Simulation summary

formula, space group, system, theory, average DOS within approximately ±0.4 eV of the Fermi level [states/eV per atom]
ordered Sn0.4Ge0.2Si0.4, "Imm2, no. 44", "point defect In_Si (site 4 of 4), 12.5% In doping", r2SCAN, 0.135